Computed values

Formula & Space group & Case & Theory & Result \\
\hline
MgCd3S4 & R3m & -4.5% biaxial strain in the (10-10) plane & mBEEF & volume 23.8 Å^3/atom \\
MgSe2 & R-3m, #166 & - & HSE06 & volume 24.8 Å^3/atom \\
MgInGa4S8 & F-43m, #216 & - & PBEsol & electronic DOS in a window of about ±0.4 eV centered on the Fermi energy 0.182 states/eV per atom \\
Nb4Mn & I4/m & +3% biaxial strain in the (001) plane & HSE06 & computed E_gap 0.00 eV \\